{"compound": "B1-phase GaN with Mg occupying 4.17% and Hf occupying 4.17% of cation sites", "system": "stress-free, one quasi-random Ga44Mg2Hf2N48 cell", "method": "r²SCAN+rVV10", "effective coordination number of N": 5.9, "mean bond length of N [Å]": 2.114}
{"compound": "CH2C(C)C(C)CH2 adsorbed on O-precovered Ru(0001) with 3.9 O atoms per nm²", "system": "1.02 nm² cell", "method": "RPBE//rev-vdW-DF2", "remark": "the same calculation in rev-vdW-DF2 missed its lab check on clean surfaces; the layer rearranges into a higher form than its reference, and a lower one may exist", "formation energy (against CH4(g) and H2(g)) [eV]": 8.53, "change in adsorption energy from the clean surface (positive if weaker) [eV]": 1.01}
{"compound": "C solute occupying an interstitial site at a Σ75 (3 -4 0)/(2 -11 10) asymmetric boundary in bcc W, θ = 52.2°", "system": "site ranked 2 of 135 from the most stable by a learned potential, 0.66 solute atoms per nm²", "method": "r2SCAN meta-GGA", "remark": "not checked against measurements", "segregation energy from its most stable site in bulk W (negative if bound) [eV]": -2.82}
{"compound": "NiAl (nickel monoaluminide)", "space_group": "#221", "system": "Zn-for-Ni substitution (Zn_Ni), rich limits set by the pure elements or spontaneous vacancies, ignoring other compounds", "method": "PBEsol on r²SCAN geometries", "remark": "not checked against measurements", "solution energy (Ni-rich, Zn from bulk Zn) [eV]": 1.42, "solution energy (Al-rich, Zn from bulk Zn) [eV]": 0.30}
{"compound": "InGaZnO4 in a low-density amorphous state at 5.53 g/cm³", "system": "In atom (bonded to 5 O at 2.07 to 2.18 Å), defect-free, quenched sample 7", "method": "r²SCAN with semicore states", "remark": "such values missed their lab check, which had only other elements; a learned potential made the glass", "quadrupole coupling C_Q of ¹¹⁵In [MHz]": 306}
{"compound": "non-crystalline In–Ga–Zn oxide with [In]:[Ga]:[Zn] = 5:1:3", "system": "In atom (bonded to 6 O; 2.73 Å from the defect) at an O vacancy holding two H (charge +2; as one H on metal and a hydroxyl; the missing O was bonded to 3 In and 1 Zn; nearest metals In at 2.0 Å, In at 2.5 Å, In at 2.6 Å, Zn at 2.6 Å and In at 3.6 Å)", "method": "r2SCAN meta-GGA", "remark": "such values missed their lab check, which had only other elements; a learned potential made the glass", "quadrupole coupling C_Q of ¹¹⁵In [MHz]": -177, "field-gradient asymmetry η": 0.82}
{"compound": "gaseous IrBr", "system": "name: iridium monobromide", "method": "B2GP-PLYP-D3(BJ)//ωB97X-D3(BJ)", "remark": "not checked against measurements; includes a large, rough spin-orbit shift", "vertical electron affinity [eV]": 1.75}
{"compound": "gaseous Hf(tBu)(OMe)3", "system": "name: (tert-butyl)trimethoxohafnium", "method": "binary-encounter-Bethe (BEB) theory on Hartree-Fock orbitals with an ωB97M-V threshold", "remark": "not checked against measurements; Hartree-Fock's electronic state may differ from DFT's", "total electron-impact ionization cross section at 8 eV [Å²]": 0.0356, "total electron-impact ionization cross section at 10 eV [Å²]": 0.497, "total electron-impact ionization cross section at 12 eV [Å²]": 0.959, "total electron-impact ionization cross section at 15 eV [Å²]": 3.27, "total electron-impact ionization cross section at 20 eV [Å²]": 8.84, "total electron-impact ionization cross section at 30 eV [Å²]": 17.7}